Simulation summary

MgLa2O4 (space group Imma) (on the lattice of MgY2O4) was studied in DD-RSH-CAM, where its computed bandgap equals 4.88 eV.
LaSc5O9 (space group Cm) (-2.4% uniaxial strain along [010], other dimensions held) was studied in DFT (PBEsol), where its computed bandgap equals 3.00 eV.
Mo7Ag (space group P4/mmm) was studied in HISS, where its computed bandgap equals 0.00 eV.
Within vdW-DF, Hf₃Nb₅Ru₄ (space group I4/mmm) is found to have a computed bandgap of 0.00 eV.